{"formula": "Ba2I3Br", "sg": "P-3m1, No. 164", "xc": "optB88-vdW", "heat of formation [eV atom⁻¹]": -2.34}
{"formula": "Hg2Cd4SeTe5", "sg": "Cm, No. 8", "xc": "vdW-DF3-opt1", "remark": "doubtful: it includes the strain energy of another functional's geometry", "heat of formation [eV atom⁻¹]": -0.28}
{"formula": "In2AgAu2Pt", "sg": "R3m, No. 160", "xc": "MS-B86bl", "remark": "doubtful: it includes the strain energy of another functional's geometry", "heat of formation [eV atom⁻¹]": -0.08}
{"formula": "Al2Cu3Nb", "sg": "P63/mmc, No. 194", "xc": "SevenNet-0 (machine-learned potential)", "heat of formation [eV atom⁻¹]": -0.20}